Simulation summary

When tetragonal Ni3InAl2 [P4/mmm, no. 123] is calculated with optB88-vdW, the theoretical bandgap is 0.00 eV.
When trigonal BaCa2Sb2 [P-3m1, no. 164] is calculated with hybrid DFT (HSE06), the theoretical bandgap is 1.75 eV.
When orthorhombic HfMoSi [Fmmm, no. 69] is calculated with r2SCAN+SOC, the theoretical bandgap is 0.00 eV.
When hexagonal Ag4Pt2GaGe [P-6m2, no. 187] is calculated with r2SCAN+SOC, the theoretical bandgap is 0.00 eV.
When orthorhombic NaBO2 [Cmc2_1, no. 36] (-1.5% strain applied along the [010] axis) is calculated with GLLB-SC, the theoretical bandgap is 8.75 eV.
We ran DFT (r2SCAN) on LiLaSe2 [P-3m1] and found that its theoretical bandgap is 2.22 eV.
We ran GW (G₀W₀@r2SCAN) on cubic InMgF3 [Pm-3m, no. 221] and found that its theoretical bandgap is 5.16 eV.
When SrHOBr [P63mc] (on the lattice of SrHOCl) is calculated with r2SCAN+D3(BJ), the theoretical bandgap is 5.59 eV.
We ran HISS on ZnFeP2O7 [P1] and found that its theoretical bandgap is 5.49 eV.
When trigonal HfPdTe4 [P-3m1, no. 164] is calculated with PBEsol+SOC, the theoretical bandgap is 0.00 eV.
We ran DFT (PBEsol) on monoclinic ScGa2 [P2_1/m, no. 11] and found that its theoretical bandgap is 0.00 eV.
We ran LAK on SiSn [P63mc] (at 4 GPa) and found that its theoretical bandgap is 0.88 eV.
When tetragonal AlGe2Sb [I-42d, no. 122] (ε_biax = +1.6% in the (001) plane) is calculated with MS1, the theoretical bandgap is 0.35 eV.
When tetragonal RbTl2NbSe4 [I-42m, no. 121] (at a pressure of 2 GPa) is calculated with hybrid DFT (HSE06), the theoretical bandgap is 2.50 eV.
We ran HISS on cubic V [Pm-3n, no. 223] and found that its theoretical bandgap is 0.00 eV. Experiment gives V (Im-3m) a band gap of 0 eV (a metal, no gap).
When orthorhombic InAl5PAs5 [Pmm2, no. 25] is calculated with hybrid DFT (HSE06), the theoretical bandgap is 1.98 eV.
When tetragonal SnSi5 [I-4m2, no. 119] (+1.5% strain applied along the [001] axis) is calculated with revPBE0, the theoretical bandgap is 1.53 eV.
When orthorhombic InAl3N4 [Amm2, no. 38] (-2.4% [100] uniaxial strain, lateral dimensions fixed) is calculated with hybrid DFT (HSE06), the theoretical bandgap is 3.16 eV.
We ran rev-vdW-DF2 on trigonal SrH2S2 [P-3m1, no. 164] and found that its theoretical bandgap is 3.42 eV.
We ran optB86b-vdW on Mg2In2O5 [R3m] (+3% uniaxial strain along [0001], other dimensions held) and found that its theoretical bandgap is 1.48 eV.
We ran SCAN on rhombohedral CsNa2As [R-3m, no. 166] and found that its theoretical bandgap is 0.45 eV.
We ran hybrid DFT (HSE06) on vacancy-ordered double perovskite Rb2PtBr6 and found that its theoretical bandgap is 2.40 eV.
We ran DFT (r2SCAN) on rhombohedral Pb5Ge3Si2 [R3m, no. 160] and found that its theoretical bandgap is 0.00 eV.
When tetragonal YCo2NiB [P4/mmm, no. 123] is calculated with BLYP, the theoretical bandgap is 0.00 eV.
We ran HISS on hexagonal VFeSb [P6_3/mmc, no. 194] (+3% [1-100] uniaxial strain, lateral dimensions fixed) and found that its theoretical bandgap is 0.00 eV.
When monoclinic Zn5S2SeTe2 [Cm, no. 8] (ε_biax = +2% in the (001) plane) is calculated with TASK, the theoretical bandgap is 2.38 eV.
We ran DFT-LDA on orthorhombic Ca2MnO3 [Immm, no. 71] (fixed Ca2CuO3 cell) and found that its theoretical bandgap is 0.00 eV.
We ran HSE12s on pyrite-type Ir3Te8 [R-3, no. 148] and found that its theoretical bandgap is 0.00 eV.
We ran DFT (PBEsol) on rhombohedral In7N3Sb4 [R3, no. 146] and found that its theoretical bandgap is 0.00 eV.
We ran DD-RSH-CAM on tetragonal CsRbTe [P4/nmm, no. 129] ((001) in-plane biaxial strain of +3%, no out-of-plane cell relaxation) and found that its theoretical bandgap is 3.59 eV.
We ran r2SCAN+SOC on monoclinic ZrO2 [C2/m, no. 12] and found that its theoretical bandgap is 4.59 eV. Measurements on ZrO2 (phase not stated) find a band gap of 5.8 eV (gate oxide).
We ran DD-PBE0 on CsAlF4 [P4/mmm] and found that its theoretical bandgap is 12.74 eV.